Computed values

PET-OMAD-S (machine-learned potential) predicts that the neutral Pb self-interstitial (Pb_i) in SnPb6Se7 in I4/mmm (28-atom cell, from the pure elements) has a defect formation enthalpy ΔHf of 2.4 eV. r2SCAN predicts that a neutral C vacancy (site 3 of 4) in TaSi3C4 in Cm (24-atom cell, from the pure elements) has a defect formation enthalpy ΔHf of -1.1 eV. RPBE gives a neutral Zn-site vacancy (V_Zn) in zinc metasilicate (ZnSiO3) in Imm2 (30-atom cell, from the pure elements) (remark: doubtful: it includes the strain energy of another functional's geometry) a defect formation enthalpy ΔHf of 3.9 eV. r2SCAN gives a neutral S-site vacancy (V_S) in tetragonal zirconium oxide sulfide (48-atom cell, from the pure elements) a defect formation enthalpy ΔHf of 3.3 eV. PBE gives a neutral Li-on-P antisite in Li5VP2O9 in I4/mcm (34-atom cell, from the pure elements) a defect formation enthalpy ΔHf of 4.8 eV. PBE gives the neutral F self-interstitial (F_i) in tetragonal zinc(II) fluoride (24-atom cell, F-rich) a defect formation enthalpy ΔHf of 1.3 eV. r2SCAN predicts that a neutral Sn vacancy in fluorite-type PtSn2 in Fm-3m (24-atom cell, Sn-rich) (remark: doubtful) has a defect formation enthalpy ΔHf of 0.6 eV. PBEsol gives a neutral In-site vacancy (V_In) in In2ZnMg3 in P-62m (36-atom cell, from the pure elements) (remark: doubtful: it includes the strain energy of another functional's geometry) a defect formation enthalpy ΔHf of 0.8 eV. PBE predicts that a neutral Ru-site vacancy (V_Ru) (site 2 of 3) in PtRu5 in P-6m2 (under +1.5% of biaxial strain in the (0001) plane, 24-atom cell, Ru-rich) has a defect formation enthalpy ΔHf of 3.0 eV. EAM (force field) gives a neutral Ag vacancy (V_Ag) in face-centered cubic metallic silver (27-atom cell, from the pure elements) a defect formation enthalpy ΔHf of 1.1 eV. Experimentally, Ag (Fm-3m) has a vacancy formation energy of 1.09 eV (single vacancy, bulk and X-ray expansion). PBE+D3 predicts that a neutral In-site vacancy (V_In) (site 2 of 4) in AlIn4As5 in Cm (30-atom cell, from the pure elements) (remark: doubtful: it includes the strain energy of another functional's geometry) has a defect formation enthalpy ΔHf of 2.9 eV. PET-OMAD-S (machine-learned potential) predicts that a neutral Ge-on-Au antisite in ScAuGe in P63mc (36-atom cell, from the pure elements) has a defect formation enthalpy ΔHf of 1.6 eV. PET-OMat-S+D3(BJ) (machine-learned potential) gives a neutral S-site vacancy (V_S) (site 1 of 4) in MoW3S8 in P-6m2 (48-atom cell, from the pure elements) a defect formation enthalpy ΔHf of 3.6 eV. LDA predicts that a neutral Be-site vacancy (V_Be) (site 4 of 5) in Be5O4S in R3m (40-atom cell, from the pure elements) (remark: doubtful: it includes the strain energy of another functional's geometry) has a defect formation enthalpy ΔHf of 3.5 eV. PBE gives a neutral Fe-site vacancy (V_Fe) in marcasite-type iron diphosphide in Pnnm (24-atom cell, P-rich) a defect formation enthalpy ΔHf of 1.9 eV. r2SCAN predicts that the neutral S self-interstitial (S_i) in Pb5S3Se2 in C2/m (30-atom cell, from the pure elements) has a defect formation enthalpy ΔHf of 1.3 eV. PBE gives a neutral Ga-site vacancy (V_Ga) in Ga2Cu2SSe3 in C2 (32-atom cell, from the pure elements) a defect formation enthalpy ΔHf of 2.4 eV. PBE gives a neutral Si-on-Ge antisite (site 3 of 5) in SiGe in Cm (30-atom cell, Ge-rich) a defect formation enthalpy ΔHf of -0.1 eV. PBE predicts that a neutral Sn-site vacancy (V_Sn) in Sn2Rb2O3 in R-3m (28-atom cell, from the pure elements) has a defect formation enthalpy ΔHf of 3.6 eV. SevenNet-l3i5 (machine-learned potential) gives neutral H at an interstitial site (H_i) in EuBaSi4 in P-3m1 (24-atom cell, from the pure elements) a defect formation enthalpy ΔHf of -0.1 eV. MACE-MPA-0 (machine-learned potential) predicts that a neutral Rb vacancy (12-fold site) in Rb3TaO8 in I-42m (24-atom cell, from the pure elements) has a defect formation enthalpy ΔHf of 3.4 eV. PBE gives the neutral N self-interstitial (N_i) in AlIn2Sc2N5 in R3m (40-atom cell, from the pure elements) (remark: doubtful: it includes the strain energy of another functional's geometry) a defect formation enthalpy ΔHf of 3.6 eV. PBE gives a neutral Nb-site vacancy (V_Nb) in Nb3TaC4 in Pm-3m (32-atom cell, from the pure elements) a defect formation enthalpy ΔHf of 4.5 eV. LDA gives a neutral Sb-site vacancy (V_Sb) in titanium diantimonide (TiSb2) in I4/mcm (24-atom cell, Ti-rich) (remark: doubtful: it includes the strain energy of another functional's geometry) a defect formation enthalpy ΔHf of 2.0 eV.